Simulation summary

According to DFT (r2SCAN), Sr2TaNbO6 (Fm-3m) has a field gradient Vzz (Sr) of 0.00 ×10²¹ V/m², a field gradient Vzz (Ta) of 0.00 ×10²¹ V/m², a field gradient Vzz (Nb) of 0.00 ×10²¹ V/m², a field gradient Vzz (O) of -0.16 ×10²¹ V/m², a field gradient's asymmetry (O) of 0.00 and a quadrupole coupling size (O) of 0.102 MHz.
According to DFT (r2SCAN), HfScSr2O6 (C2/m) has a field gradient Vzz (Sr) of -3.68 ×10²¹ V/m², a field gradient's asymmetry (Sr) of 0.35, a quadrupole coupling size (Sr) of 27.2 MHz, a highest NQR line (Sr) of 4.48 MHz, a field gradient Vzz (Sc) of -0.72 ×10²¹ V/m² and a field gradient's asymmetry (Sc) of 0.02.
According to r2SCAN+rVV10, CsAg2PS4 (I222) has a field gradient Vzz (P) of -0.44 ×10²¹ V/m², a field gradient's asymmetry (P) of 0.32, a field gradient Vzz (S) of 18.2 ×10²¹ V/m², a field gradient's asymmetry (S) of 0.58, a quadrupole coupling size (S) of 30.6 MHz and a highest NQR line (S) of 16.2 MHz.
At the r2SCAN+U level, V2HfBa3O9 (C2) shows a field gradient Vzz (Hf) of -7.26 ×10²¹ V/m², a field gradient's asymmetry (Hf) of 0.42, a quadrupole coupling size (Hf) of 592 MHz, a highest NQR line (Hf) of 124 MHz, a field gradient Vzz (V) of -2.96 ×10²¹ V/m² and a field gradient's asymmetry (V) of 0.26.
At the DFT (r2SCAN) level, Zn2Sr2Sb2O (P63/mmc) shows a field gradient Vzz (Zn) of -0.96 ×10²¹ V/m², a field gradient's asymmetry (Zn) of 0.00, a quadrupole coupling size (Zn) of 2.82 MHz, a highest NQR line (Zn) of 0.846 MHz, a field gradient Vzz (Sb) of -13.7 ×10²¹ V/m² and a field gradient's asymmetry (Sb) of 0.00.
According to DFT (r2SCAN), Sn3Rh4Sr2Sb (P-4m2) has a field gradient Vzz (Sr) of 1.17 ×10²¹ V/m², a field gradient's asymmetry (Sr) of 0.74, a quadrupole coupling size (Sr) of 8.61 MHz, a highest NQR line (Sr) of 1.37 MHz, a field gradient Vzz (Sb) of -14.7 ×10²¹ V/m² and a field gradient's asymmetry (Sb) of 0.00.
According to r2SCAN+rVV10, AgTl4Na3Cl8 (R-3m) has a field gradient Vzz (Na) of 0.22 ×10²¹ V/m², a field gradient's asymmetry (Na) of 0.06, a quadrupole coupling size (Na) of 0.555 MHz, a highest NQR line (Na) of 0.278 MHz, a field gradient Vzz (Ag) of 1.35 ×10²¹ V/m² and a field gradient's asymmetry (Ag) of 0.00.
According to r2SCAN+rVV10, C5H11NO5 (Cc) has a field gradient Vzz (N) of -2.66 ×10²¹ V/m², a field gradient's asymmetry (N) of 0.93, a quadrupole coupling size (N) of 1.31 MHz and a highest NQR line (N) of 1.29 MHz.
At the DFT (r2SCAN) level, Ga4PdRhY2 (Amm2) shows a field gradient Vzz (Rh) of -4.39 ×10²¹ V/m², a field gradient's asymmetry (Rh) of 0.85, a field gradient Vzz (Pd) of 5.06 ×10²¹ V/m², a field gradient's asymmetry (Pd) of 0.72, a quadrupole coupling size (Pd) of 80.8 MHz and a highest NQR line (Pd) of 22.4 MHz.
At the DFT (r2SCAN) level, Bi2Rh2NbSc (Pmn21) shows a field gradient Vzz (Sc) of 1.17 ×10²¹ V/m², a field gradient's asymmetry (Sc) of 0.06, a quadrupole coupling size (Sc) of 6.20 MHz, a highest NQR line (Sc) of 1.33 MHz, a field gradient Vzz (Nb) of -1.03 ×10²¹ V/m² and a field gradient's asymmetry (Nb) of 0.91.
At the DFT (r2SCAN) level, AlGaPd2Sr2 (Ibam) shows a field gradient Vzz (Al) of 0.71 ×10²¹ V/m², a field gradient's asymmetry (Al) of 0.79, a quadrupole coupling size (Al) of 2.53 MHz and a highest NQR line (Al) of 0.693 MHz.
At the DFT (r2SCAN) level, RhZr2Ge2 (P4/mbm) shows a field gradient Vzz (Ge) of 7.72 ×10²¹ V/m², a field gradient's asymmetry (Ge) of 0.47, a quadrupole coupling size (Ge) of 36.6 MHz and a highest NQR line (Ge) of 5.99 MHz.